{"compound": "non-crystalline In–Ga–Zn oxide with [In]:[Ga]:[Zn] = 2:3:1", "system": "Zn atom (bonded to 3 O; to 4 O without the defect; 3.59 Å from the defect) at interstitial H (charge -1; as a hydroxyl; nearest metals Ga at 2.3 Å, In at 2.7 Å, In at 2.8 Å, In at 3.1 Å and Ga at 3.2 Å)", "method": "DFT-r2SCAN", "remark": "not checked against measurements; a learned potential made the glass; it may ionize in a larger cell; metals trap two of the electrons, and in HSE06 such forms are almost never as stable as charge +1; without the cell's charged background, about 0.2 eV higher per unit of positive charge; with the core hole its sign may differ", "initial-state Zn 1s binding-energy shift (relative to its element's mean in the defect-free film) [eV]": 0.15, "initial-state Zn 1s binding-energy shift (relative to the same atom without the defect) [eV]": 0.26}
{"compound": "amorphous InGaZnO4 (cooled at 3 K/ps)", "system": "Zn atom (bonded to 5 O; 3.53 Å from the defect) at an O vacancy holding one H (charge +1; as H on metal; the missing O was bonded to 2 In and 2 Zn; nearest metals Zn at 1.9 Å, In at 2.0 Å, Zn at 2.3 Å, In at 2.4 Å and Ga at 3.4 Å)", "method": "DFT-r2SCAN", "remark": "not checked against measurements; a learned potential made the glass; without the cell's charged background, about 0.2 eV higher per unit of positive charge; with the core hole its sign may differ", "initial-state Zn 1s binding-energy shift (relative to its element's mean in the defect-free film) [eV]": 0.13, "initial-state Zn 1s binding-energy shift (relative to the same atom without the defect) [eV]": 0.28}
{"compound": "indium zinc oxide (amorphous, 1 In per 3 Zn)", "system": "Zn atom (bonded to 4 O; 3.19 Å from the defect) at an O vacancy holding one H (charge +1; as H on metal; the missing O was bonded to 2 In and 2 Zn; nearest metals Zn at 1.9 Å, Zn at 2.2 Å, In at 2.4 Å, In at 2.4 Å and Zn at 3.1 Å)", "method": "DFT-r2SCAN", "remark": "not checked against measurements; a learned potential made the glass; without the cell's charged background, about 0.2 eV higher per unit of positive charge; with the core hole its sign may differ", "initial-state Zn 1s binding-energy shift (relative to its element's mean in the defect-free film) [eV]": 0.22, "initial-state Zn 1s binding-energy shift (relative to the same atom without the defect) [eV]": 0.06}
{"compound": "non-crystalline In–Ga–Zn oxide with [In]:[Ga]:[Zn] = 2:1:2", "system": "Zn atom (neighbours O at 1.87, 1.94 and 2.01 Å; H at 1.62 Å; nearest metal Zn at 2.70 Å; 1.62 Å from the defect) at an O vacancy holding two H (charge 0; as two H on metals; the missing O was bonded to 2 In and 1 Zn; nearest metals Zn at 2.0 Å, In at 2.1 Å, Zn at 2.9 Å, In at 3.1 Å and Zn at 3.4 Å)", "method": "DFT-r2SCAN", "remark": "not checked against measurements; a learned potential made the glass; includes a lasting rearrangement of the glass; with the core hole its sign may differ", "initial-state Zn 1s binding-energy shift (relative to its element's mean in the defect-free film) [eV]": 0.33, "initial-state Zn 1s binding-energy shift (relative to the same atom without the defect) [eV]": 0.31}
{"compound": "non-crystalline In–Ga–Zn oxide with [In]:[Ga]:[Zn] = 1:1:2", "system": "Zn atom (bonded to 4 O; 3.85 Å from the defect) at interstitial H (charge -1; as H on metal; nearest metals Zn at 1.6 Å, In at 1.9 Å, Ga at 2.5 Å, Ga at 3.0 Å and Ga at 3.4 Å)", "method": "DFT-r2SCAN", "remark": "not checked against measurements; a learned potential made the glass; usually not the lowest form at this charge; includes a lasting rearrangement of the glass; without the cell's charged background, about 0.2 eV higher per unit of positive charge; with the core hole its sign may differ", "initial-state Zn 1s binding-energy shift (relative to its element's mean in the defect-free film) [eV]": 0.21, "initial-state Zn 1s binding-energy shift (relative to the same atom without the defect) [eV]": 0.11}
{"compound": "indium zinc oxide (amorphous, 1 In per 2 Zn)", "system": "Zn atom (bonded to 4 O; 2.74 Å from the defect) at an O vacancy holding one H (charge -1; as H on metal; the missing O was bonded to 2 In and 2 Zn; nearest metals Zn at 1.9 Å, In at 2.1 Å, In at 2.3 Å, Zn at 2.7 Å and Zn at 3.2 Å)", "method": "DFT-r2SCAN", "remark": "not checked against measurements; a learned potential made the glass; it may ionize in a larger cell; metals trap two of the electrons, and in HSE06 such forms are almost never as stable as charge +1; without the cell's charged background, about 0.2 eV higher per unit of positive charge; with the core hole its sign may differ", "initial-state Zn 1s binding-energy shift (relative to its element's mean in the defect-free film) [eV]": 0.09, "initial-state Zn 1s binding-energy shift (relative to the same atom without the defect) [eV]": 0.08}
{"compound": "gallium zinc oxide (amorphous, 1 Ga per 5 Zn)", "system": "Zn atom (bonded to 3 O; to 4 O without the defect; 2.53 Å from the defect) at an O vacancy (charge +2; the missing O was bonded to 1 Ga and 3 Zn; nearest metals Zn at 2.3 Å, Zn at 2.4 Å, Zn at 2.5 Å, Ga at 3.1 Å and Zn at 3.4 Å)", "method": "DFT-r2SCAN", "remark": "not checked against measurements; a learned potential made the glass; includes a lasting rearrangement of the glass; without the cell's charged background, about 0.2 eV higher per unit of positive charge; with the core hole its sign may differ", "initial-state Zn 1s binding-energy shift (relative to its element's mean in the defect-free film) [eV]": 0.76, "initial-state Zn 1s binding-energy shift (relative to the same atom without the defect) [eV]": 0.98}
{"compound": "amorphous Ga-Zn oxide (Ga:Zn = 1:1)", "system": "Zn atom (bonded to 5 O; to 4 O without the defect; 3.19 Å from the defect) at interstitial H (charge -1; as a hydroxyl; nearest metals Ga at 2.5 Å, Zn at 2.6 Å, Zn at 2.8 Å, Zn at 2.8 Å and Ga at 3.1 Å)", "method": "DFT-r2SCAN", "remark": "not checked against measurements; a learned potential made the glass; metals trap two of the electrons; includes a lasting rearrangement of the glass; without the cell's charged background, about 0.2 eV higher per unit of positive charge; with the core hole its sign may differ", "initial-state Zn 1s binding-energy shift (relative to its element's mean in the defect-free film) [eV]": 0.48, "initial-state Zn 1s binding-energy shift (relative to the same atom without the defect) [eV]": 0.05}
{"compound": "gallium zinc oxide (amorphous, 2 Ga per 1 Zn)", "system": "Zn atom (bonded to 4 O; 3.36 Å from the defect) at interstitial H (charge -1; as H on metal; nearest metals Zn at 1.6 Å, Ga at 1.9 Å, Ga at 2.9 Å, Ga at 2.9 Å and Ga at 3.0 Å)", "method": "DFT-r2SCAN", "remark": "not checked against measurements; a learned potential made the glass; usually not the lowest form at this charge; without the cell's charged background, about 0.2 eV higher per unit of positive charge; with the core hole its sign may differ", "initial-state Zn 1s binding-energy shift (relative to its element's mean in the defect-free film) [eV]": -0.14, "initial-state Zn 1s binding-energy shift (relative to the same atom without the defect) [eV]": -0.14}
{"compound": "non-crystalline In–Ga–Zn oxide with [In]:[Ga]:[Zn] = 1:1:4", "system": "Zn atom (with a share of the trapped electrons; neighbours O at 1.94 and 2.06 Å; nearest metal Zn at 2.50 Å; 1.07 Å from the defect) at an O vacancy with one H 2.9 Å away (charge -1; as H on metal; the missing O was bonded to 4 Zn; the metals nearest to the vacant site are Zn at 1.1 Å, Zn at 1.6 Å, Zn at 2.2 Å, Zn at 3.2 Å and Zn at 3.3 Å)", "method": "DFT-r2SCAN", "remark": "not checked against measurements; a learned potential made the glass; metals trap two of the electrons, and in HSE06 such forms are almost never as stable as charge +1; includes a lasting rearrangement of the glass; without the cell's charged background, about 0.2 eV higher per unit of positive charge; with the core hole its sign may differ", "initial-state Zn 1s binding-energy shift (relative to its element's mean in the defect-free film) [eV]": 1.02, "initial-state Zn 1s binding-energy shift (relative to the same atom without the defect) [eV]": 1.08}
{"compound": "non-crystalline In–Ga–Zn oxide with [In]:[Ga]:[Zn] = 2:1:3", "system": "Zn atom (bonded to 4 O; 2.63 Å from the defect) at an O vacancy (charge 0; the missing O was bonded to 2 In and 1 Zn; nearest metals In at 2.0 Å, Zn at 2.3 Å, In at 2.6 Å, Zn at 2.6 Å and In at 3.0 Å)", "method": "DFT-r2SCAN", "remark": "not checked against measurements; a learned potential made the glass; it may ionize in a larger cell; with the core hole its sign may differ", "initial-state Zn 1s binding-energy shift (relative to its element's mean in the defect-free film) [eV]": 0.05, "initial-state Zn 1s binding-energy shift (relative to the same atom without the defect) [eV]": 0.25}
{"compound": "non-crystalline In–Ga–Zn oxide with [In]:[Ga]:[Zn] = 5:1:6", "system": "Zn atom (bonded to 5 O; to 4 O without the defect; 3.78 Å from the defect) at interstitial H (charge -1; as a hydroxyl; nearest metals Zn at 2.3 Å, Zn at 2.6 Å, In at 2.7 Å, In at 2.9 Å and In at 2.9 Å)", "method": "DFT-r2SCAN", "remark": "not checked against measurements; a learned potential made the glass; it may ionize in a larger cell; metals trap two of the electrons, and in HSE06 such forms are almost never as stable as charge +1; includes a lasting rearrangement of the glass; without the cell's charged background, about 0.2 eV higher per unit of positive charge; with the core hole its sign may differ", "initial-state Zn 1s binding-energy shift (relative to its element's mean in the defect-free film) [eV]": 0.26, "initial-state Zn 1s binding-energy shift (relative to the same atom without the defect) [eV]": 0.02}
{"compound": "non-crystalline In–Ga–Zn oxide with [In]:[Ga]:[Zn] = 1:3:6", "system": "Zn atom (bonded to 4 O; 3.28 Å from the defect) at an O vacancy with one H 4.0 Å away (charge -1; as H on metal; the missing O was bonded to 2 Ga and 2 Zn; the metals nearest to the vacant site are Ga at 1.3 Å, Zn at 1.8 Å, Zn at 2.0 Å, Zn at 3.1 Å and Ga at 3.6 Å)", "method": "DFT-r2SCAN", "remark": "not checked against measurements; a learned potential made the glass; metals trap two of the electrons, and in HSE06 such forms are almost never as stable as charge +1; includes a lasting rearrangement of the glass; without the cell's charged background, about 0.2 eV higher per unit of positive charge; with the core hole its sign may differ", "initial-state Zn 1s binding-energy shift (relative to its element's mean in the defect-free film) [eV]": -0.61, "initial-state Zn 1s binding-energy shift (relative to the same atom without the defect) [eV]": 0.24}
{"compound": "non-crystalline In–Ga–Zn oxide with [In]:[Ga]:[Zn] = 4:1:1", "system": "Zn atom (bonded to 5 O; 3.50 Å from the defect) at an O vacancy holding one H (charge -1; as H on metal; the missing O was bonded to 3 In; nearest metals In at 1.4 Å, In at 2.2 Å, In at 2.6 Å, In at 3.6 Å and Ga at 3.8 Å)", "method": "DFT-r2SCAN", "remark": "not checked against measurements; a learned potential made the glass; metals trap two of the electrons, and in HSE06 such forms are almost never as stable as charge +1; includes a lasting rearrangement of the glass; without the cell's charged background, about 0.2 eV higher per unit of positive charge; with the core hole its sign may differ", "initial-state Zn 1s binding-energy shift (relative to its element's mean in the defect-free film) [eV]": -0.42, "initial-state Zn 1s binding-energy shift (relative to the same atom without the defect) [eV]": -0.30}
{"compound": "non-crystalline In–Ga–Zn oxide with [In]:[Ga]:[Zn] = 3:2:1", "system": "Zn atom (neighbours O at 1.92, 1.92, 2.03 and 2.23 Å; nearest metal In at 3.08 Å; 2.61 Å from the defect) at an O vacancy (charge +2; the missing O was bonded to 1 In, 1 Ga and 2 Zn; nearest metals In at 2.2 Å, Zn at 2.3 Å, Ga at 2.5 Å, Zn at 2.6 Å and In at 3.6 Å)", "method": "DFT-r2SCAN", "remark": "not checked against measurements; a learned potential made the glass; includes a lasting rearrangement of the glass; without the cell's charged background, about 0.2 eV higher per unit of positive charge; with the core hole its sign may differ", "initial-state Zn 1s binding-energy shift (relative to its element's mean in the defect-free film) [eV]": 0.74, "initial-state Zn 1s binding-energy shift (relative to the same atom without the defect) [eV]": 0.61}
{"compound": "indium zinc oxide (amorphous, 1 In per 5 Zn)", "system": "Zn atom (bonded to 4 O; 3.59 Å from the defect) (the higher in shift of 2 such) at an O vacancy holding one H (charge +1; as H on metal; the missing O was bonded to 2 In and 2 Zn; nearest metals Zn at 2.0 Å, Zn at 2.0 Å, In at 2.2 Å, In at 2.9 Å and Zn at 3.2 Å)", "method": "DFT-r2SCAN", "remark": "not checked against measurements; a learned potential made the glass; without the cell's charged background, about 0.2 eV higher per unit of positive charge; with the core hole its sign may differ", "initial-state Zn 1s binding-energy shift (relative to its element's mean in the defect-free film) [eV]": 0.23, "initial-state Zn 1s binding-energy shift (relative to the same atom without the defect) [eV]": 0.04}
{"compound": "non-crystalline In–Ga–Zn oxide with [In]:[Ga]:[Zn] = 1:3:2", "system": "Zn atom (bonded to 4 O; to 5 O without the defect; 1.95 Å from the defect) at an O vacancy (charge 0; the missing O was bonded to 2 Ga and 1 Zn; nearest metals Ga at 1.5 Å, Ga at 1.5 Å, Zn at 2.0 Å, Ga at 2.9 Å and Zn at 3.5 Å)", "method": "DFT-r2SCAN", "remark": "not checked against measurements; a learned potential made the glass; with the core hole its sign may differ", "initial-state Zn 1s binding-energy shift (relative to its element's mean in the defect-free film) [eV]": 0.79, "initial-state Zn 1s binding-energy shift (relative to the same atom without the defect) [eV]": 0.87}
{"compound": "amorphous Ga-Zn oxide (Ga:Zn = 1:2)", "system": "Zn atom (bonded to 4 O; to 3 O without the defect; 2.74 Å from the defect) at interstitial H (charge -1; as a hydroxyl; nearest metals Ga at 2.4 Å, Zn at 2.4 Å, Zn at 2.5 Å, Zn at 2.6 Å and Zn at 2.7 Å)", "method": "DFT-r2SCAN", "remark": "not checked against measurements; a learned potential made the glass; metals trap two of the electrons, and in HSE06 such forms are almost never as stable as charge +1; without the cell's charged background, about 0.2 eV higher per unit of positive charge; with the core hole its sign may differ", "initial-state Zn 1s binding-energy shift (relative to its element's mean in the defect-free film) [eV]": 0.48, "initial-state Zn 1s binding-energy shift (relative to the same atom without the defect) [eV]": -0.34}
{"compound": "amorphous In-Zn oxide (In:Zn = 5:1)", "system": "Zn atom (bonded to 5 O; 2.88 Å from the defect) at an O vacancy (charge 0; the missing O was bonded to 3 In; nearest metals In at 1.5 Å, In at 1.9 Å, In at 2.7 Å, In at 2.8 Å and Zn at 2.9 Å)", "method": "DFT-r2SCAN", "remark": "not checked against measurements; a learned potential made the glass; with the core hole its sign may differ", "initial-state Zn 1s binding-energy shift (relative to its element's mean in the defect-free film) [eV]": 0.11, "initial-state Zn 1s binding-energy shift (relative to the same atom without the defect) [eV]": 0.15}